{"formula": "acid dissociation [Mg(C2H4NO2)(H2O)4]⁺ ⇌ [Mg(C2H4NO2)(OH)(H2O)3] + H⁺ in water", "case": "ligand, in any protonation state: glycinate", "xc": "PBE0-D3(BJ)/SMD//B3LYP-D4 with no outer waters and a literature proton hydration energy", "remark": "the same calculation in ωB97M-V/SMD missed its lab check; the method's mean absolute error on like measurements is 4.1 log units", "pKa at 25 °C": 15.5}
{"formula": "solution-phase equilibrium [Bi(C6H6O7)(H2O)5]⁺ ⇄ [Bi(C6H5O7)(H2O)4] + H⁺ + H2O (solvent: water)", "case": "ligand, in any protonation state: citrate", "xc": "ωB97M-V/C-PCM//B3LYP-D4 with no outer waters and a literature proton hydration energy", "remark": "the same calculation in ωB97M-V/SMD missed its lab check", "pKa at 25 °C": -6.1}
{"formula": "aqueous deprotonation step [AsO2(H3SiO4)(OH)]⁻ → [AsO3(H3SiO4)]²⁻ + H⁺", "case": "ligand, in any protonation state: silicate", "xc": "ωB97M-V/SMD//B3LYP-D4 with 12 explicit outer waters plus a DLPNO-CCSD(T) correction found without them", "remark": "the same calculation in ωB97M-V/SMD missed its lab check; the method's mean absolute error on like measurements is 1.9 log units", "pKa at 25 °C": 6.6}
{"formula": "solution-phase equilibrium [La(HO2)2(H2O)5]⁺ ⇄ [La(HO2)2(OH)(H2O)3] + H⁺ + H2O (solvent: water)", "case": "ligand, in any protonation state: peroxide", "xc": "LC-ωPBE-D3(BJ)/SMD//B3LYP-D4 with no outer waters and a literature proton hydration energy", "remark": "the same calculation in ωB97M-V/SMD missed its lab check; the method's mean absolute error on like measurements is 4.1 log units", "pKa at 25 °C": 14.7}
{"formula": "[Ge(C3H2O4)2(H2O)2] = [Ge(C3H2O4)2(OH)(H2O)]⁻ + H⁺ in aqueous solution", "case": "ligand, in any protonation state: malonate", "xc": "PBE0-D3(BJ)/SMD//B3LYP-D4 with no outer waters and a literature proton hydration energy", "remark": "the same calculation in ωB97M-V/SMD missed its lab check; the method's mean absolute error on like measurements is 4.1 log units", "pKa at 25 °C": -4.0}
{"formula": "acid ionization of [Fe(C3H2O4)(H2O)4] to [Fe(C3H2O4)(OH)(H2O)2]⁻ and H⁺ with loss of H2O in aqueous solution", "case": "ligand, in any protonation state: malonate", "xc": "LC-ωPBE-D3(BJ)/SMD//B3LYP-D4 with no outer waters and a literature proton hydration energy", "remark": "the same calculation in ωB97M-V/SMD missed its lab check; the method's mean absolute error on like measurements is 4.1 log units", "pKa at 25 °C": 10.1}
{"formula": "ionization of [Cr(C2H4NO2)(H2O)4]²⁺ in water to H⁺ and the conjugate base [Cr(C2H4NO2)(OH)(H2O)3]⁺", "case": "ligand, in any protonation state: glycinate", "xc": "PBE0-D3(BJ)/SMD//B3LYP-D4 with no outer waters and a literature proton hydration energy", "remark": "the same calculation in ωB97M-V/SMD missed its lab check; the method's mean absolute error on like measurements is 4.1 log units", "pKa at 25 °C": 2.1}
{"formula": "ionization of [Zr(C6H6O7)(H2O)5]²⁺ in water to H⁺ and the conjugate base [Zr(C6H5O7)(H2O)5]⁺", "case": "ligand, in any protonation state: citrate", "xc": "r2SCAN-D4/SMD//B3LYP-D4 with no outer waters and a literature proton hydration energy", "remark": "the same calculation in ωB97M-V/SMD missed its lab check; the method's mean absolute error on like measurements is 4.0 log units", "pKa at 25 °C": -3.4}
{"formula": "the aqueous equilibrium [Y(C2H7O7P2)(H2O)6]²⁺ + H2O ⇌ [Y(C2H6O7P2)(H2O)7]⁺ + H⁺", "case": "ligand, in any protonation state: 1-hydroxyethane-1,1-diphosphonate", "xc": "PBE0-D3(BJ)/SMD//B3LYP-D4 with no outer waters and a literature proton hydration energy", "remark": "the same calculation in ωB97M-V/SMD missed its lab check; the method's mean absolute error on like measurements is 4.1 log units", "pKa at 25 °C": 0.0}
{"formula": "ionization of [Ni(C3H4N2)2(H2O)4]²⁺ in water to H⁺ and the conjugate base [Ni(C3H4N2)2(OH)(H2O)3]⁺", "case": "ligand, in any protonation state: imidazole", "xc": "PBE0-D3(BJ)/SMD//B3LYP-D4 with no outer waters and a literature proton hydration energy", "remark": "the same calculation in ωB97M-V/SMD missed its lab check; the method's mean absolute error on like measurements is 4.1 log units", "pKa at 25 °C": 13.9}
{"formula": "ionization of [Y(C2H4NO2)(H2O)6]²⁺ in water to H⁺ and the conjugate base [Y(C2H4NO2)(OH)(H2O)5]⁺", "case": "ligand, in any protonation state: glycinate", "xc": "r2SCAN-D4/SMD//B3LYP-D4 with 12 explicit outer waters", "remark": "the same calculation in ωB97M-V/SMD missed its lab check; the method's mean absolute error on like measurements is 2.6 log units", "pKa at 25 °C": 5.3}
{"formula": "the aqueous equilibrium [Ag(C2H3O2)(H2O)2] ⇌ [Ag(C2H3O2)(OH)]⁻ + H2O + H⁺", "case": "ligand, in any protonation state: acetate", "xc": "ωB97M-V/SMD//B3LYP-D4 with 12 explicit outer waters plus a DLPNO-CCSD(T) correction found without them", "remark": "the same calculation in ωB97M-V/SMD missed its lab check; the method's mean absolute error on like measurements is 1.9 log units", "pKa at 25 °C": 11.3}
{"formula": "the aqueous equilibrium [Cd(C2H5O7P2)(H2O)4]⁻ ⇌ [Cd(C2H4O7P2)(H2O)4]²⁻ + H⁺", "case": "ligand, in any protonation state: 1-hydroxyethane-1,1-diphosphonate", "xc": "ωB97M-V/SMD//B3LYP-D4 with no outer waters and a literature proton hydration energy", "remark": "this method missed its lab check; the method's mean absolute error on like measurements is 4.1 log units", "pKa at 25 °C": 10.1, "standard Gibbs energy of reaction at 25 °C [kJ/mol]": 57.8}
{"formula": "H⁺-releasing reaction of aqueous [As(C2O4)(OH)4]⁻ to [AsO2(C2O4)(OH)]²⁻ + H2O + H⁺", "case": "ligand, in any protonation state: oxalate", "xc": "r2SCAN-D4/SMD//B3LYP-D4 with 12 explicit outer waters", "remark": "the same calculation in ωB97M-V/SMD missed its lab check; the method's mean absolute error on like measurements is 2.6 log units", "pKa at 25 °C": 6.1}
{"formula": "H⁺-releasing reaction of aqueous [Ag(C2O4)(H2O)2]⁻ to [Ag(C2O4)(OH)]²⁻ + H2O + H⁺", "case": "ligand, in any protonation state: oxalate", "xc": "ωB97M-V/SMD//B3LYP-D4 with no outer waters and a literature proton hydration energy", "remark": "this method missed its lab check; the method's mean absolute error on like measurements is 4.1 log units", "pKa at 25 °C": 11.8, "standard Gibbs energy of reaction at 25 °C [kJ/mol]": 67.3}
{"formula": "ionization of [VO(NH3)(H2O)4]²⁺ in water to H⁺ and the conjugate base [VO(NH3)(OH)(H2O)3]⁺", "xc": "r2SCAN-D4/SMD//B3LYP-D4 with 12 explicit outer waters", "remark": "the same calculation in ωB97M-V/SMD missed its lab check; the method's mean absolute error on like measurements is 2.6 log units", "pKa at 25 °C": 2.7}
{"formula": "[Sn(H3SiO4)(OH)3(H2O)2] = [Sn(H3SiO4)(OH)4(H2O)]⁻ + H⁺ in aqueous solution", "case": "ligand, in any protonation state: silicate", "xc": "ωB97M-V/SMD//B3LYP-D4 with 12 explicit outer waters", "remark": "this method missed its lab check; the method's mean absolute error on like measurements is 1.6 log units", "pKa at 25 °C": 4.9, "standard Gibbs energy of reaction at 25 °C [kJ/mol]": 27.9}
{"formula": "[MoOF(OH)2(H2O)2] = [MoOF(OH)3(H2O)]⁻ + H⁺ in aqueous solution", "xc": "ωB97M-V/SMD//B3LYP-D4 with no outer waters and a literature proton hydration energy", "remark": "this method missed its lab check; the method's mean absolute error on like measurements is 4.1 log units", "pKa at 25 °C": 2.1, "standard Gibbs energy of reaction at 25 °C [kJ/mol]": 12.1}
{"formula": "ionization of [Hf(C2H5NO2)(OH)2(H2O)3]²⁺ in water to H⁺ and the conjugate base [Hf(C2H4NO2)(OH)2(H2O)3]⁺", "case": "ligand, in any protonation state: glycinate", "xc": "r2SCAN-D4/SMD//B3LYP-D4 with 12 explicit outer waters", "remark": "the same calculation in ωB97M-V/SMD missed its lab check; the method's mean absolute error on like measurements is 2.6 log units", "pKa at 25 °C": 3.3}
{"formula": "[Mn(SO4)(H2O)5] = [Mn(SO4)(OH)(H2O)4]⁻ + H⁺ in aqueous solution", "case": "ligand, in any protonation state: sulfate", "xc": "PBE0-D3(BJ)/SMD//B3LYP-D4 with no outer waters and a literature proton hydration energy", "remark": "the same calculation in ωB97M-V/SMD missed its lab check; the method's mean absolute error on like measurements is 4.1 log units", "pKa at 25 °C": 14.7}
{"formula": "solution-phase equilibrium [Au(C3H3O4)(OH)(H2O)2]⁺ ⇄ [Au(C3H2O4)(OH)(H2O)] + H⁺ + H2O (solvent: water)", "case": "ligand, in any protonation state: malonate", "xc": "PBE0-D3(BJ)/SMD//B3LYP-D4 with no outer waters and a literature proton hydration energy", "remark": "the same calculation in ωB97M-V/SMD missed its lab check; the method's mean absolute error on like measurements is 4.1 log units", "pKa at 25 °C": -6.6}
{"formula": "the aqueous equilibrium [Pb(C5H7O2)(H2O)3]⁺ ⇌ [Pb(C5H7O2)(OH)] + 2 H2O + H⁺", "case": "ligand, in any protonation state: acetylacetonate", "xc": "r2SCAN-D4/SMD//B3LYP-D4 with no outer waters and a literature proton hydration energy", "remark": "the same calculation in ωB97M-V/SMD missed its lab check; the method's mean absolute error on like measurements is 4.0 log units", "pKa at 25 °C": 7.5}
{"formula": "equilibrium [Y(C4H4O6)(H2O)5]⁺ + H2O ⇌ [Y(C4H3O6)(H2O)6] + H⁺ in aqueous solution", "case": "ligand, in any protonation state: L-tartrate", "xc": "ωB97M-V/SMD//B3LYP-D4 with no outer waters and a literature proton hydration energy", "remark": "this method missed its lab check; the method's mean absolute error on like measurements is 4.1 log units", "pKa at 25 °C": 10.0, "standard Gibbs energy of reaction at 25 °C [kJ/mol]": 56.9}
{"formula": "solution-phase equilibrium [Pt(C3H3O4)(H2O)3]⁺ ⇄ [Pt(C3H2O4)(H2O)2] + H⁺ + H2O (solvent: water)", "case": "ligand, in any protonation state: malonate", "xc": "ωB97M-V/SMD//B3LYP-D4 with no outer waters and a literature proton hydration energy", "remark": "this method missed its lab check; the method's mean absolute error on like measurements is 4.1 log units; a structure keeps a stray imaginary mode", "pKa at 25 °C": -6.3, "standard Gibbs energy of reaction at 25 °C [kJ/mol]": -36.1}